Computed values

At the ωB97X-D3(BJ) level, the reactant complex of the gas-phase oxidative addition CoCp(CO) + NH3 → CoH(NH2)Cp(CO) (triplet spin state) shows an entropy difference ΔS vs. free reactants (298 K, 1 bar) of -115.7 J/(mol K), a net charge of the first reactant fragment from Hirshfeld population analysis of -0.22 e and a summed atomic spin populations Σρ_spin of the reactant 1 fragment of 1.94.

At the RPBE//r2SCAN+rVV10 level, the removal of one surface atom as CuI2(g) on I-covered Cu(100) at a coverage of 7.9 I atoms/nm², starting from the clean surface (surface area of 1.01 nm² per cell) (remark: not checked against measurements; a rebuilt layer, which a real surface needn't reach; an upper bound) shows a removal energy at the easiest site found, with any ligands taken from the surface of 0.60 eV.

At the ωB97X-D3(BJ) level, gaseous AlCl2(PH3)⁻ (singlet, in loosely held pieces, anion of: dichloro(phosphine)aluminium) shows a Hirshfeld charge on Al of -0.12 e and a net charge on each Cl atom from Hirshfeld population analysis of -0.41 e.

At the DD-PBE0 level, F_O in a-InGaZnO4 (cooling rate 270 K/ps) (host O site with Ga/Zn/Zn/In neighbours originally at 1.87/2.03/2.05/2.26 Å) (remark: a learned potential made the glass; not checked against measurements; one site in one model; includes a lasting rearrangement of the glass) shows a (+1/-1) charge transition level below the CBM of -0.08 eV.

At the r2SCAN ΔSCF on HSE06 geometries level, an O atom (bonded to 1 Zn at 1.89 Å, 1 Mg at 1.98 Å and 1 In at 2.05 Å; bonded to the added Mg; 2.1 Å into the amorphous InGaZnO4 from the interface) at Mg on Ga's site with added H (charge 0; 4.3 Å into the amorphous InGaZnO4 from the interface) in a stack of a-SiO2-coated a-InGaZnO4 (model structure 2) (remark: atoms' shifts narrowly missed their lab check; one small model of the interface) shows an E_B − ⟨E_B⟩ for O 1s (average taken inside the amorphous InGaZnO4 without the defect) of -0.77 eV.

At the ωB97M-V without VV10//ωB97X-D3(BJ) level, gaseous InBr2I (name: dibromoiodoindium) shows a μ_tot of 0.79 D.

According to B2GP-PLYP-D3(BJ)//ωB97X-D3(BJ), the dissociative attachment process e + GeFI3 → I⁻ + GeFI2 in the gas phase (remark: not checked against measurements) has a thermochemical onset at 0 K of -0.47 eV.

According to LAK on r2SCAN geometries, an O atom (bonded to 2 Ga and 1 Zn; 3.26 Å from the defect) at an O vacancy (charge 0; the missing O was bonded to 3 Ga; nearest metals Ga at 1.5 Å, Ga at 1.7 Å, Ga at 2.7 Å, Zn at 3.1 Å and Zn at 3.2 Å) in gallium zinc oxide (amorphous, 1 Ga per 1 Zn) (remark: such values missed their lab check; a learned potential made the glass) has a ¹⁷O quadrupole coupling constant (C_Q) of 4.93 MHz.